Compound, System, Functional, Remark, O-H stretching frequency in the harmonic approximation [cm^-1], O–H bond distance [Å], net charge on H by Bader partitioning [e]
hydrogen interstitial (H_i) in a-In-Ga-Zn-O with In:Ga:Zn = 2:3:1, "charge +1, as a hydroxyl whose O is bonded to Ga at 1.89 Å, In at 2.10 Å, Zn at 2.27 Å, with the next O 1.67 Å from H", DFT (r2SCAN), a learned potential made the glass; this method's wavenumbers just missed their lab check, 3178, 0.990, 0.64
H at an interstitial site in a-InGaZnO₄, "charge +1, as a hydroxyl whose O is bonded to Zn at 2.00 Å, Zn at 2.15 Å, In at 2.18 Å, with the next O 2.11 Å from H", DFT (r2SCAN), a learned potential made the glass; this method's wavenumbers just missed their lab check, 3505, 0.979, 0.60
hydrogen interstitial (H_i) in a-In-Ga-Zn-O with In:Ga:Zn = 1:3:6, "charge -1, as a hydroxyl whose O is bonded to Zn at 2.06 Å, Zn at 2.12 Å, Zn at 2.14 Å, with the next O 2.92 Å from H", DFT (r2SCAN), a learned potential made the glass; this method's wavenumbers just missed their lab check, 3725, 0.967, 0.57
interstitial H in amorphous In-Ga-Zn oxide (In:Ga:Zn = 3:1:2), "charge -1, as a hydroxyl whose O is bonded to Ga at 1.94 Å, In at 2.26 Å, with the next O 2.07 Å from H", DFT (r2SCAN), a learned potential made the glass; this method's wavenumbers just missed their lab check, 3559, 0.974, 0.59
H at an interstitial site in amorphous Ga-Zn oxide (Ga:Zn = 1:1 at. ratio), "charge +1, as a hydroxyl whose O is bonded to Ga at 1.98 Å, Zn at 1.98 Å, Zn at 2.00 Å, with the next O 1.53 Å from H", DFT (r2SCAN), a learned potential made the glass; this method's wavenumbers just missed their lab check, 2680, 1.019, 0.62
H at an interstitial site in amorphous Ga-Zn oxide (Ga:Zn = 1:5 at. ratio), "charge +1, as a hydroxyl whose O is bonded to Zn at 1.92 Å, Zn at 2.08 Å, Zn at 2.09 Å, with the next O 1.69 Å from H", DFT (r2SCAN), a learned potential made the glass; this method's wavenumbers just missed their lab check, 2979, 1.003, 0.63
interstitial H in amorphous In-Zn oxide (In:Zn = 2:1), "charge -1, as a hydroxyl whose O is bonded to Zn at 2.05 Å, In at 2.13 Å, In at 2.26 Å, with the next O 1.65 Å from H", DFT (r2SCAN), a learned potential made the glass; this method's wavenumbers just missed their lab check, 3270, 0.983, 0.61
interstitial H in amorphous In-Ga-Sn-Zn oxide (In:Ga:Sn:Zn = 2:1:1:2), "charge +1, as a hydroxyl whose O is bonded to Zn at 2.07 Å, In at 2.27 Å, In at 2.27 Å, with the next O 2.02 Å from H", DFT (r2SCAN), a learned potential made the glass; this method's wavenumbers just missed their lab check, 3430, 0.983, 0.61